Computed values

compound & system & theory & remark & bond distance R(Ta–H) [angstrom] & shortest Ta-Ta bond distance [angstrom] & longest Ta–Ta bond length [angstrom] \\
\hline
adsorbate-free Ta(110) & surface Ta atom (bonded to H and 10 Ta; level with the adsorbate-free surface's top heavy atom; one of 2 alike) beside reacted iPrOH (split into C3H7O (on Ta) and H (on Ta)), coverage 0.81 per nm² & r²SCAN+rVV10 & other products may be lower & 2.01 & 2.78 & 3.32 \\